Computed values

tetragonal NbPt6Sn (space group P4/mmm) by r²SCAN+rVV10 -> calculated band-gap energy 0.00 eV
tetragonal BaLuCuNiO5 (space group P4mm) by rSCAN -> density of states within about 0.2 eV of the Fermi energy 0.411 states/eV per atom
tetragonal La2Y4Li5Au (space group I4/mmm) by MVS -> density of states within about 0.4 eV of the Fermi energy 0.941 states/eV per atom
CrCo3 (space group Pm-3m) by PET-OMat-S (machine-learned potential) -> bulk modulus K 124 GPa
orthorhombic Fe5Pt4Pd (space group Pmmm), at 4 gigapascals by EAM (force field) -> volume 12.7 A^3/atom
rhombohedral MgPb2Sn2Se5 (space group R3m) by PET-OMAD-S (machine-learned potential) (remark: without LO-TO splitting) -> highest-frequency Γ mode without LO–TO splitting 232 1/cm
orthorhombic Zr3Pt2NiSi3 (space group Imm2) by PET-OMat-S (machine-learned potential) -> bulk modulus K 152 GPa
monoclinic YAgSn2S4 (space group P2/m) by r2SCAN -> lattice parameter a 6.847 Å, lattice parameter b 4.020 Å, unit-cell parameter c 7.112 Å, crystal density 5.051 g/cm3, mean nearest-neighbour distance 2.802 Å, β (conventional cell) 109.2 °
hexagonal Ni2AgCuIn2 (space group P-6m2) by PET-OMat-S (machine-learned potential) (remark: without LO-TO splitting) -> highest-frequency Γ mode without LO–TO splitting 221 1/cm
PbCdSnTe3 (space group P3m1) by PET-OMat-S (machine-learned potential) (remark: without LO-TO splitting) -> highest-frequency Γ mode without LO–TO splitting 125 1/cm
tetragonal Ca2MgPt4Ge3 (space group P-4m2) by r2SCAN -> calculated band-gap energy 0.00 eV
D022 VPt3 (space group I4/mmm), -3% uniaxial strain along [001], other dimensions held by SevenNet-0 (machine-learned potential) -> strain energy per atom 13.79 meV/atom, uniaxial stress (tension positive) -10.04 GPa
InSiTe3, 2D slab, biaxial strain ε_∥ = -3% by r2SCAN (remark: doubtful) -> directional harmonic mean hole mass ⟨1/m_h*⟩⁻¹ 0.293 m₀
monoclinic CuNCO (space group Cm) by rVV10 -> volume 13.4 A^3/atom
Rb2CuBr7 (space group I4/mmm) by vdW-DF-C09 (remark: doubtful: it includes the strain energy of another functional's geometry) -> formation energy per atom -1.14 eV atom⁻¹
orthorhombic ordered InP0.25As0.75 (space group Amm2) by optB88-vdW -> formation energy per atom -0.23 eV atom⁻¹